Calculated properties

With transition-state theory on rev-vdW-DF2//r²SCAN+rVV10 (no better than guessing on published processes), we obtain for the initial uptake of Mo(CO)6 after the inhibitor 1,3-dimethylimidazol-2-ylidene (100 Pa; a full layer wherever it stays) on bare Mo(110) versus amorphous SiO2 with 4.1 OH per nm² (precursor at 10 Pa) (remark: this method missed its lab check on sticking probabilities; first steps on ideal surfaces, not a film's selectivity; one patch of a glass that a learned potential made; the slab has a lower form; this approach missed its lab check on selectivity; uptake on Mo(110) may be too high; uptake on SiO2 may be too high) a log10 of the uptake rate on Mo(110) over that on SiO2 (150 °C) of -8.9, a log10 of the uptake rate on Mo(110) over that on SiO2 (250 °C) of -7.9 and a log10 of the uptake rate on Mo(110) over that on SiO2 (350 °C) of -7.2.